First-principles data

PdPtTe3Se, Vac_Se⁰ in a sheet, 24-atom cell, from the pure elements | r2SCAN meta-GGA (remark: doubtful: it includes the strain energy of another functional's geometry) | defect formation energy 0.57 eV
GaV4Ge in P4/mmm | PET-OMat-S (machine-learned potential) | elastic constant C44 89.78 GPa | Poisson's ratio (Hill average) 0.294 | longitudinal speed of sound in a polycrystal 6.251 km/s | transverse speed of sound in a polycrystal 3.376 km/s | elastic Debye temperature 466.6 K
Co5Zr in F-43m | DFT (PBEsol) | density of states within about 0.4 eV of the Fermi level 1.375 states/eV per atom | spin polarisation near the Fermi level -68.06 % | largest spin moment on one atom 1.655 μB
Pd3As in P1, Pb_As, 1 in 8 | MACE-MPA-0 (machine-learned potential) | substitution energy 0.98 eV